First-principles data

a (010)-oriented CoFe2Mn2 surface in Fmmm (film thickness 7.9 Å) was studied in hybrid DFT (HSE06), where its density of states within about 0.2 eV of the Fermi level equals 0.361 states/eV per atom, its spin polarisation near the Fermi level equals -37.63 % and its largest spin moment on one atom equals 3.882 μB.
Within hybrid DFT (HSE06), a (0001)-oriented Cu3Au2 surface in R-3m (film thickness 7.1 Å) (remark: doubtful) is found to have a density of states within about 0.2 eV of the Fermi level of 0.155 states/eV per atom.
The (10-10) surface of NbCu2 in P6/mmm (11.0 Å film) was studied in N12, where its density of states within about 0.2 eV of the Fermi level equals 0.705 states/eV per atom.
Within MGGAC, a (100)-oriented NiSrSi3 surface in I4mm (film thickness 8.3 Å) (remark: doubtful) is found to have a density of states within about 0.2 eV of the Fermi level of 0.381 states/eV per atom.
Within rMS-RPBEl, USb in Fm-3m is found to have a density of states within about 0.2 eV of the Fermi level of 3.170 states/eV per atom, a mean Fermi velocity of 0.966 10⁵ m/s, a spin polarisation near the Fermi level of 86.98 % and a largest spin moment on one atom of 2.400 μB. When USb (Fm-3m) is measured, the ordered moment is 2.8 μB (NaCl type, for U).
a (110)-oriented CuAg9 surface in P4/m (film thickness 4.5 Å) was studied in hybrid DFT (HSE06) (remark: doubtful: the k-mesh, or the interpolation on it, may be too coarse), where its density of states within about 0.2 eV of the Fermi level equals 0.201 states/eV per atom.
Within DFT-PBEsol, Ag2PdBa in R-3m is found to have a density of states within about 0.2 eV of the Fermi level of 0.406 states/eV per atom, a mean Fermi velocity of 6.240 10⁵ m/s, a shear modulus (Hill average) of 18.44 GPa, a Young's modulus (Hill average) of 49.45 GPa, an elastic constant C11 of 118.3 GPa and an elastic constant C12 of 52.31 GPa.
Within DFT-PBEsol, the (0001) surface of Ta5W2 in R-3m (13.0 Å film) is found to have a density of states within about 0.2 eV of the Fermi level of 1.115 states/eV per atom.
Sn3Au2 in R-3c was studied in AM05, where its density of states within about 0.2 eV of the Fermi level equals 0.442 states/eV per atom.
The (001) surface of Pd4Au in Immm (13.9 Å film) was studied in optPBE-vdW, where its density of states within about 0.2 eV of the Fermi level equals 1.954 states/eV per atom.
a (100)-oriented Ni2PdCoFe2 surface in C2/m (film thickness 7.5 Å) was studied in DFT (r2SCAN), where its density of states within about 0.2 eV of the Fermi level equals 0.769 states/eV per atom, its spin polarisation near the Fermi level equals -58.28 % and its largest spin moment on one atom equals 3.240 μB.
Within hybrid DFT (HSE06), a (100)-oriented SnZr2Mg surface in I4/mmm (film thickness 8.6 Å) is found to have a density of states within about 0.2 eV of the Fermi level of 0.693 states/eV per atom.